Task: estimate the PBE0-D3(BJ)//ωB97X-D3(BJ) result for the gas-phase conversion of GeCl(OCH3)3 to Ge(OCH3)4 via protonolysis by CH3OH with release of HCl (remark: the same calculation in ωB97M-V missed its lab check on activation energies).
Answer: ΔH‡(298 K) relative to separated reactants on the singlet surface 47.6 kJ/mol

Task: estimate the PBE0-D3(BJ)//ωB97X-D3(BJ) result for the gas-phase oxidative addition Rh(C2H4)2(acac) + N2H4 → Rh(C2H4)2(acac)(NH2)2 (acac: acetylacetonate) (remark: the same calculation in ωB97M-V missed its lab check on activation energies; spin-contaminated).
Answer: ΔH‡(298 K) relative to separated reactants on the singlet surface 194.8 kJ/mol

Task: estimate the ωB97M-V//ωB97X-D3(BJ) result for the gas-phase protolysis Mo(N(CH3)2)4 + (CH3)2NNH2 → Mo(CH3N(CH3)NH)(N(CH3)2)3 + HN(CH3)2 (remark: this method missed its lab check on activation energies; part of the path wasn't followed, so the barrier may be higher).
Answer: ΔH‡(298 K) relative to separated reactants on the singlet surface 57.5 kJ/mol

Q: What does ωB97M-V//ωB97X-D3(BJ) give for the gas-phase conversion of MoHCl3 to MoH2Cl2 via protonolysis by H2 with release of HCl (remark: this method missed its lab check on activation energies)?
A: The H(TS) − H(separated reactants) at 298 K on the triplet (S = 1) surface is 128.9 kJ/mol.

Task: estimate the PW6B95-D3(BJ)//ωB97X-D3(BJ) result for the gas-phase conversion of BBr3 to BBr2SCH3 via protonolysis by CH3SH with release of HBr (remark: the same calculation in ωB97M-V missed its lab check on activation energies).
Answer: ΔH‡(298 K) relative to separated reactants on the singlet surface 39.4 kJ/mol

Task: estimate the PW6B95-D3(BJ)//ωB97X-D3(BJ) result for the gas-phase ligand exchange NbH2Cl3 + SiH4 → NbH3Cl2 + SiH3Cl (remark: not checked against measurements; a lower saddle may exist).
Answer: ΔH‡(298 K) relative to separated reactants on the singlet surface 67.7 kJ/mol

Task: estimate the CCSD(T)//ωB97X-D3(BJ) result for the gas-phase oxidative addition Ru(CH3)Cp(CO) + H2O → RuH(CH3)Cp(OH)(CO) (remark: the same calculation in ωB97M-V missed its lab check on activation energies; its basis overbinds saddles with such heavy atoms, so the barrier is probably too low).
Answer: ΔH‡(298 K) relative to separated reactants on the singlet surface 32.5 kJ/mol

Q: What does ωB97M-V//ωB97X-D3(BJ) give for the gas-phase addition of NH3 to W((CH3)3CN)2(N(CH3)2)2 giving W((CH3)3CNH)((CH3)3CN)(N(CH3)2)2(NH2) (remark: not checked against measurements)?
A: The ΔH‡(298 K) relative to separated reactants on the singlet surface is 81.5 kJ/mol.

Q: What does ωB97M-V//ωB97X-D3(BJ) give for the gas-phase silylation MoO2(acac)2 + SiHCl3 → MoO2(SiCl3)(acac) + Hacac (Hacac: acetylacetone (enol), acac: acetylacetonate) (remark: not checked against measurements; a far lower saddle may exist)?
A: The ΔH‡(298 K) relative to separated reactants on the singlet surface is 204.6 kJ/mol.

Task: estimate the ωB97M-V//ωB97X-D3(BJ) result for the gas-phase protolysis Rh(EtCp)(cod) + HI → Rh(cod)I + EtCpH (EtCpH: 1-ethylcyclopentadiene, cod: 1,5-cyclooctadiene) (remark: this method missed its lab check on activation energies; the saddle lies below the separated products).
Answer: ΔH‡(298 K) relative to separated reactants on the singlet surface 44.1 kJ/mol

Q: What does r2SCAN-D4//ωB97X-D3(BJ) give for the gas-phase abstraction WH2Cp2 + F → WHCp2 + HF (remark: the same calculation in ωB97M-V missed its lab check on activation energies; strong spin-orbit coupling is left out)?
A: The enthalpy of the doublet transition state relative to the separated reactants at 298 K is -209.3 kJ/mol.

Q: What does ωB97M-V//ωB97X-D3(BJ) give for the gas-phase ligand exchange MoH2(EtCp)2 + AlH3 → MoH3(EtCp) + AlH2(EtCp) (remark: not checked against measurements; the saddle lies below the separated products)?
A: The H(TS) − H(separated reactants) at 298 K on the triplet (S = 1) surface is 94.5 kJ/mol.

Task: estimate the PW6B95-D3(BJ)//ωB97X-D3(BJ) result for the gas-phase conversion of SiCl(CH3)2(OH) to SiCl(CH3)(OH)2 via protonolysis by H2O with release of CH4 (remark: the same calculation in ωB97M-V missed its lab check on activation energies).
Answer: ΔH‡(298 K) relative to separated reactants on the singlet surface 157.6 kJ/mol

Task: estimate the r2SCAN-D4//ωB97X-D3(BJ) result for the gas-phase reaction Ru(acac)2(CO) + SiH3OH → RuH(OSiH3)(acac)2(CO) (second reactant: a molecular model of a lone silanol, in its smallest model; surface modeled: silica; acac: acetylacetonate) (remark: not checked against measurements).
Answer: ΔH‡(298 K) relative to separated reactants on the singlet surface 81.9 kJ/mol

Q: What does PBE0-D3(BJ)//ωB97X-D3(BJ) give for the gas-phase protolysis In(CH3)3 + (CH3)3CNH2 → In((CH3)3CNH)(CH3)2 + CH4 (remark: the same calculation in ωB97M-V missed its lab check on activation energies)?
A: The ΔH‡(298 K) relative to separated reactants on the singlet surface is 54.3 kJ/mol.

Task: estimate the PBE0-D3(BJ)//ωB97X-D3(BJ) result for the gas-phase oxidative addition RuCl2(CO)2 + CH3CH2I → Ru(C2H5)Cl2I(CO)2 (remark: the same calculation in ωB97M-V missed its lab check on activation energies; backside and radical paths weren't searched).
Answer: ΔH‡(298 K) relative to separated reactants on the singlet surface 33.6 kJ/mol

Q: What does r2SCAN-D4//ωB97X-D3(BJ) give for the gas-phase ligand exchange Ir(Me-amd)(CO)2 + SiH2Cl2 → IrCl(CO)2 + SiH2ClN(C(CH3)(NCH3))(CH3) (Me-amd: N,N'-dimethylacetamidinate) (remark: not checked against measurements; the saddle lies below the separated products)?
A: The ΔH‡(298 K) relative to separated reactants on the singlet surface is 46.8 kJ/mol.

Task: estimate the PW6B95-D3(BJ)//ωB97X-D3(BJ) result for the gas-phase oxygen transfer Ir(acac)(cod) + N2O → IrO(acac)(cod) + N2 (acac: acetylacetonate, cod: 1,5-cyclooctadiene) (remark: the same calculation in ωB97M-V missed its lab check on activation energies; strong spin-orbit coupling is left out; a far lower saddle may exist).
Answer: H(TS) − H(separated reactants) at 298 K on the triplet (S = 1) surface 166.2 kJ/mol

Q: What does r2SCAN-D4//ωB97X-D3(BJ) give for the gas-phase abstraction Co(Me-amd)2 + H → Co(CH3NC(CH3)NCH2)(Me-amd) + H2 (Me-amd: N,N'-dimethylacetamidinate) (remark: the same calculation in ωB97M-V missed its lab check on activation energies; spin-contaminated; part of the path wasn't followed, so the barrier may be higher)?
A: The H(TS) − H(separated reactants) at 298 K on the triplet (S = 1) surface is -79.1 kJ/mol.

Q: What does ωB97M-V//ωB97X-D3(BJ) give for the gas-phase ligand exchange WH2Cp2 + SiH2I2 → WHCp2I + SiH3I (remark: not checked against measurements; part of the path wasn't followed, so the barrier may be higher)?
A: The ΔH‡(298 K) relative to separated reactants on the singlet surface is 103.4 kJ/mol.

Task: estimate the CCSD(T)//ωB97X-D3(BJ) result for the gas-phase abstraction pathway from AlH(CH3)2 + O to AlH(CH2)(CH3) + OH (remark: the same calculation in ωB97M-V missed its lab check on activation energies; the saddle lies below the separated products).
Answer: H(TS) − H(separated reactants) at 298 K on the triplet (S = 1) surface -100.3 kJ/mol

Task: estimate the PW6B95-D3(BJ)//ωB97X-D3(BJ) result for the gas-phase ligand exchange GeCl4 + SiF4 → GeCl3F + SiClF3 (remark: not checked against measurements).
Answer: ΔH‡(298 K) relative to separated reactants on the singlet surface 161.4 kJ/mol

Task: estimate the CCSD(T)//ωB97X-D3(BJ) result for the homogeneous gas reaction MoO2Cl2 + H2S → MoO(OH)(SH)Cl2 (addition route) (remark: not checked against measurements; its basis overbinds saddles with such heavy atoms, so the barrier is probably too low).
Answer: ΔH‡(298 K) relative to separated reactants on the singlet surface 93.5 kJ/mol

Q: What does PBE0-D3(BJ)//ωB97X-D3(BJ) give for gas-phase ligand exchange between SiF4 and SiCl(CH3)3 to form SiClF3 and SiF(CH3)3 (remark: not checked against measurements)?
A: The ΔH‡(298 K) relative to separated reactants on the singlet surface is 151.7 kJ/mol.